## HfCoBC (P4/nmm)
r2SCAN meta-GGA results
magnitude of CQ(Co): 41.8 MHz
highest Co NQR frequency: 8.95 MHz
EFG Vzz (B): -0.91 ×10²¹ V/m²
B quadrupolar asymmetry parameter ηQ: 0.00
magnitude of CQ(B): 0.890 MHz
highest B NQR frequency: 0.445 MHz

## MgHfSe3 (Cmc2_1)
r2SCAN+rVV10 results
magnitude of CQ(Hf): 478 MHz
highest Hf NQR frequency: 102 MHz

## Cs3Rb2NaBr6 (C2/m)
r2SCAN+rVV10 results
magnitude of CQ(Na): 0.324 MHz
highest Na NQR frequency: 0.170 MHz

## LiLaSiO4 (P2_1/c)
r2SCAN meta-GGA results
magnitude of CQ(La): 37.8 MHz
highest La NQR frequency: 8.06 MHz
EFG Vzz (Si): 1.76 ×10²¹ V/m²
Si quadrupolar asymmetry parameter ηQ: 0.47